MACE-MPA-0 (machine-learned potential) run on Ta2Si3C5 (P3m1) finished: compression modulus = 178 GPa
SevenNet-l3i5 (machine-learned potential) run on LuCaNO (Pmma) finished: compression modulus = 99 GPa
GGA-PBEsol run on AuPdRhZr (Pmmm) finished: compression modulus = 206 GPa
PET-OMat-S (machine-learned potential) run on SrMgAuSiGe (C2221) finished: compression modulus = 63 GPa
SevenNet-0 (machine-learned potential) run on Au3KS2 (P-3m1) finished: compression modulus = 11 GPa
PET-OMAD-S (machine-learned potential) run on Cu4TiLi (F-43m) finished: compression modulus = 119 GPa
GGA-PBEsol run on CsLiSnS2 (C2/m) finished: compression modulus = 16 GPa
GGA-PBEsol run on Sn2AlCuO6 (R3) finished: compression modulus = 169 GPa
MACE-MPA-0 (machine-learned potential) run on Sn4S7O (P1) finished: compression modulus = 12 GPa
GGA-PBEsol run on Al6NiRu5 (P4/mmm) finished: compression modulus = 210 GPa
HSE run on GaPdRhMg (F-43m) finished: compression modulus = 153 GPa
MACE-MPA-0 (machine-learned potential) run on Fe3InSn2 (P6/mmm) (remark: not the ground state) finished: compression modulus = 92 GPa
GGA-PBEsol run on Pt2Ir2Sr4C3N (Fmmm) finished: compression modulus = 105 GPa
rev-vdW-DF2 run on Sb2S2Te (R-3m) finished: compression modulus = 36 GPa
rVV10 run on Zr2Pt2Se7Te (P3m1) finished: compression modulus = 42 GPa
MACE-MPA-0 (machine-learned potential) run on Sn5Ge4Si (R3m) finished: compression modulus = 51 GPa
GGA-PBEsol run on VZr3C2N2 (P-6m2) finished: compression modulus = 266 GPa
LDA run on CaPdBi (F-43m) finished: compression modulus = 72 GPa
GGA-PBEsol run on Y2MgB6 (P6/mmm) finished: compression modulus = 164 GPa
PET-MAD-S 1.6 (machine-learned potential) run on MgSc2Zr (P4/mmm) finished: compression modulus = 52 GPa
PET-MAD-S 1.6 (machine-learned potential) run on Ca3SrTeS3 (Amm2) finished: compression modulus = 51 GPa
LDA run on Rb2H2Se (C2/c) finished: compression modulus = 20 GPa
GGA-PBEsol run on Mg2Cd2Hg2Te3S3 (C2) finished: compression modulus = 47 GPa
SevenNet-0+D3(BJ) (machine-learned potential) run on GaCuBeS3 (Cm) finished: compression modulus = 80 GPa
PET-OMat-S (machine-learned potential) run on AlInPSb (Pm) finished: compression modulus = 53 GPa
rVV10 run on SnNiScLi (F-43m) finished: compression modulus = 90 GPa
HSE run on HfMoCu (P4/nmm) finished: compression modulus = 170 GPa
GGA-PBEsol run on In3PAs2 (Imm2) finished: compression modulus = 59 GPa
GGA-PBEsol run on Ca2SrS3 (P-3m1) finished: compression modulus = 58 GPa
PET-MAD-S 1.6+D3(BJ) (machine-learned potential) run on Cs2TeN2 (R-3m) finished: compression modulus = 13 GPa
GGA-PBEsol run on Nb2RuCo (P4/mmm) finished: compression modulus = 238 GPa
HSE run on Pd2AgIn4Sr (Immm) finished: compression modulus = 65 GPa